Computed values

At the HSE06 hybrid DFT level, SnZnP4O12 (No. 15) shows a calculated smallest direct gap of 5.10 eV, a calculated electronic band gap Eg with SOC included of 4.87 eV and a calculated smallest direct gap including spin–orbit coupling (SOC) of 5.05 eV.
According to HSE06 hybrid DFT, Ba(IO3)2·H2O (No. 15) has a calculated smallest direct gap of 5.27 eV, a calculated electronic band gap Eg with SOC included of 5.17 eV and a calculated smallest direct gap including spin–orbit coupling (SOC) of 5.22 eV.